DFT results

[HSE06 (relaxed in HSE06)] V_O-2H complex in a-InGaZnO with In:Ga:Zn = 1:4:1, site mean (remark: a learned potential made the glass; not checked against measurements): reaction energy per H of filling the vacancy from H2 gas (negative if favourable) (charge 0 when empty and 0 when filled, Fermi level at the conduction band minimum) = 0.16 eV, reaction energy per H of filling the vacancy from H2 gas (negative if favourable) (charge +2 when empty and 0 when filled, Fermi level at the conduction band minimum) = -0.14 eV
[transition-state theory on r2SCAN+rVV10] bare W(110), reaction MoOCl4 → MoOCl3* + Cl* at a full inhibitor layer of 3-hexyne (bound by hexyne → C6H9* + ½ H2; 3.4 per nm²), 1.48 nm² cell, gas at 10 Pa (remark: not checked against measurements; each molecule is taken to wait as the bound ion; its electronic state is in doubt; the adsorbed precursor is ionized, so this holds only at about one per cell; with estimated vibrations): Arrhenius activation energy of the reaction from the adsorbed state (400 °C) = 1.27 eV, log10 of the prefactor of the reaction from the adsorbed state in s⁻¹ (400 °C) = 11.8, log10 of the rate constant of the reaction from the adsorbed state in s⁻¹ (400 °C) = 2.3, log10 of the forward rate per site in s⁻¹, ignoring the reverse reaction (400 °C) = 1.7
[r2SCAN+rVV10] adsorbate-free Ru(0001), reaction Ru(dmbd)(CO)3 → Ru(dmbd)(CO)2* + CO* (dissociative adsorption; dmbd = 2,3-dimethylbutadiene), periodic surface cell, 1.01 nm² (remark: this method missed its lab check on barriers; a lower path may exist): activation barrier (from the adsorbed state) = 0.11 eV, transition-state energy (relative to the separated reactants) = -3.91 eV, reverse barrier = 0.07 eV
[LAK + Boltzmann transport with a constant mean free path] Hg2AsF6 (C2/m), r²SCAN geometry, a < c < b setting (remark: the same calculation in r2SCAN missed its lab check; without dispersion, so weakly bound layers or chains may lie too far apart; so anisotropic that a polycrystal's value can lie far from the mean; numerically unsure, as it hardly conducts in one direction): apparent carrier density from the size of the mean Hall coefficient at 295 K = 0.229 ×10²² cm⁻³
[scalar-relativistic Hartree-Fock] isolated neutral Zr–Ta atom pair, most stable electronic state found, E = 0 for the dissociated atoms (remark: not checked against measurements; lacks spin-orbit coupling, which matters here): interaction energy (1.8 Å apart) = 5.001 eV, interaction energy (2 Å apart) = 1.974 eV
[r²SCAN] w-AlN:Lu with Lu at 4.17% of cation sites, cell and ions relaxed to zero stress, single Al46Lu2N48 SQS cell: static permittivity perpendicular to c (at fixed strain) = 8.00, static permittivity along c (at fixed strain) = 9.50
[a collision-limit estimate on PBE0-D3(BJ)] gas-phase reaction TiCp(NMe2)3 → TiCp(NMe2)2 + NMe2 (remark: not checked against measurements): log10 of an upper bound on the high-pressure rate constant in s⁻¹ (200 °C) = -7.9, log10 of an upper bound on the high-pressure rate constant in s⁻¹ (300 °C) = -3.1, log10 of an upper bound on the high-pressure rate constant in s⁻¹ (400 °C) = 0.3
[r²SCAN] a-In–Ga–Zn–O with cation ratio In:Ga:Zn = 2:1:1, Zn atom (bonded to 4 O; 3.43 Å from the defect) at an O vacancy holding one H (charge -1; as H on metal; the missing O was bonded to 3 In and 1 Zn; nearest metals Zn at 1.8 Å, In at 2.2 Å, In at 2.7 Å, In at 2.8 Å and In at 3.4 Å) (remark: not checked against measurements; a learned potential made the glass; it may ionize in a larger cell; metals trap two of the electrons, and in HSE06 such forms are almost never as stable as charge +1; without the cell's charged background, about 0.2 eV higher per unit of positive charge; with the core hole its sign may differ): initial-state Zn 1s binding-energy shift (relative to its element's mean in the defect-free film) = -0.19 eV, initial-state Zn 1s binding-energy shift (relative to the same atom without the defect) = 0.22 eV
[r2SCAN with HSE06 band edges] GaAl7N8 (Cm), Cr_{Ga} defect, alloy with ordered site occupancies (remark: less sure for a partly filled d or f shell; the host's gap may be too narrow; this method missed its lab check): transition level above valence band (+2/+1) = 0.55 eV, transition level below conduction band (+2/+1) = 4.68 eV, transition level above valence band (+1/0) = 2.83 eV, transition level below conduction band (+1/0) = 2.40 eV, transition level above valence band (0/-1) = 3.86 eV, transition level below conduction band (0/-1) = 1.37 eV
[rev-vdW-DF2] reaction Cu(cyclo[CCHCHCHCH])(P(CH3)3)* → Cu(P(CH3)3)* + cyclo[CCHCHCHCH]* on Cu(111) (remark: this method missed its lab check; the top lies below the separated reactants or products): activation barrier from the adsorbed reactant = 0.72 eV
[RPBE//r2SCAN+rVV10] a-SiO2 (4.1 F/nm²), etch step (*O)2SiF2 + COF2(g) → (*O)SiF3 + *OCOF (COF2 breaking the Si-O back bond), attack on the 1.61 Å bond of the Si with pre-reaction bonds to F (1.56, 1.58 Å) and O (1.60, 1.61 Å), in a cell of 1.45 nm² (remark: not checked against measurements; one patch of a glass that a learned potential made; one site of one small amorphous model; the surface is metastable, as it has a lower form): adsorption energy before reaction (negative if bound) = 0.29 eV, reaction energy (from the separated reactants to the product) = 0.55 eV, reaction energy (from the separated reactants to the product, at the best site found) = 0.04 eV
[B2GP-PLYP-D3(BJ)//ωB97X-D3(BJ)] gas-phase dissociative electron attachment e⁻ + SiMe → Si⁻ + CH3 (remark: not checked against measurements): thermochemical threshold energy at 0 K = 1.64 eV
[r2SCAN-D4//ωB97X-D3(BJ)] the gas-phase dissociative electron attachment e⁻ + Ti(C5Me5)(OMe) → Ti(OMe)⁻ + C5Me5 (remark: not checked against measurements): thermochemical threshold energy at 0 K = 3.62 eV
[r2SCAN + transition-state theory] H_i in a-InGaZnO4 (quench rate 270 K/ps), N = 168 atoms, sample 1 (remark: a learned potential made the glass; not checked against measurements): ratio of the proton's diffusivity to the deuteron's (at 100 °C) = 1.7, ratio of the proton's diffusivity to the deuteron's (at 200 °C) = 1.7, ratio of the proton's diffusivity to the deuteron's (at 300 °C) = 1.6, ratio of the proton's diffusivity to the deuteron's (at 400 °C) = 1.6
[rev-vdW-DF2//r2SCAN+rVV10] bare Mo(110), inhibitor layer of (dimethylamino)trimethylsilane (bound by SiMe3(NMe2) → SiC5H14N* + ½ H2), 1.54 nm² cell (remark: r2SCAN+rVV10 missed its lab check on layers' densities and losses): saturation coverage (until sites run out or further molecules gain over 1.1 eV less than the first) = 2.0 molecules per nm²
[r2SCAN-D4//PBE0-D3(BJ)] gas-phase reaction Al(CH3)BrCl → AlBr + CH3Cl (remark: the same calculation in ωB97M-V missed its lab check on main-group barriers; the program warned about an electronic state): activation enthalpy at 298 K (one step) = 411.8 kJ/mol
[rev-vdW-DF2 with spin-orbit coupling] van der Waals stack of two identically oriented BN monolayers in the Ab Bc arrangement, out-of-plane pressure of 8 GPa, stacking labeled bottom to top, anions in uppercase (remark: not checked against measurements): mean electrostatic potential at the upper layer's atoms minus the lower's = 320.4 mV
[r2SCAN-D4//PBE0-D3(BJ)] gas-phase reaction Co(iPr-dad)2 → Co(CH3CH(CH3)NCHCHNCHCH3)(iPr-dad) + CH3, iPr-dad: 1,4-diisopropyl-1,4-diazabutadiene (remark: not checked against measurements): reaction enthalpy at 298 K = 200.7 kJ/mol
[RPBE//rev-vdW-DF2] MoBr4/β-Mo2N(001) (mixed Mo/N termination) (remark: the same calculation in rev-vdW-DF2 missed its lab check): adsorption energy (negative if bound) = -3.95 eV, formation energy (against Mo(s), HBr(g) and H2(g)) = -4.99 eV
[LAK on r2SCAN geometries] a-In–Ga–Zn–O with cation ratio In:Ga:Zn = 1:2:1, O atom (bonded to 3 In and 1 Zn; 2.78 Å from the defect) at interstitial H (charge -1; as a hydroxyl; nearest metals In at 2.5 Å, In at 2.6 Å, In at 2.6 Å, Ga at 2.9 Å and In at 3.0 Å) (remark: such values missed their lab check; a learned potential made the glass; it may ionize in a larger cell; metals trap two of the electrons, and in HSE06 such forms are almost never as stable as charge +1; includes a lasting rearrangement of the glass): quadrupole coupling C_Q of ¹⁷O = 2.10 MHz
[harmonic transition-state theory on RPBE//rev-vdW-DF2] the reaction SiHCH3* → SiCH3* + H* on Si-terminated ZrSi2(021) (axes c < a < b): log10 of the forward rate constant in s⁻¹ (200 °C) = 11.0, log10 of the forward rate constant in s⁻¹ (300 °C) = 11.4, log10 of the forward rate constant in s⁻¹ (400 °C) = 11.7, log10 of the backward rate constant in s⁻¹ (300 °C, per site at unit coverages) = 6.9
[LAK on r2SCAN geometries] amorphous In-Zn-O with In:Zn = 1:3, In atom (bonded to 5 O; 2.79 Å from the defect) at interstitial H (charge -1; as a hydroxyl; nearest metals Zn at 2.2 Å, Zn at 2.3 Å, Zn at 2.4 Å, Zn at 2.6 Å and In at 2.8 Å) (remark: such values missed their lab check, which had only other elements; a learned potential made the glass; it may ionize in a larger cell; metals trap two of the electrons, and in HSE06 such forms are almost never as stable as charge +1): quadrupole coupling C_Q of ¹¹⁵In = -274 MHz
[HSE06 on r2SCAN geometries] a-In–Ga–Zn–O with cation ratio In:Ga:Zn = 3:1:2, Zn atom (bonded to 5 O; to 4 O without the defect; 2.40 Å from the defect) at interstitial H (charge +1; as a hydroxyl; nearest metals Zn at 2.4 Å, In at 2.5 Å, In at 2.7 Å, Ga at 3.0 Å and In at 3.0 Å) (remark: such values missed their lab check; a learned potential made the glass; the sign means little, as η is near 1): quadrupole coupling C_Q of ⁶⁷Zn = -16.3 MHz
[HSE06-D3//r2SCAN+rVV10] AlMe2Cl adsorbed on amorphous Al2O3 with 7.2 OH per nm², associative (non-dissociative) adsorption at 0.90 nm⁻² (remark: not checked against measurements; one small patch, and a learned potential made the glass; counts from the monomer, though the vapour can be largely dimers; the surface is metastable, as it has a lower form; a bond of the surface opens): adsorption energy (negative if bound) = -2.32 eV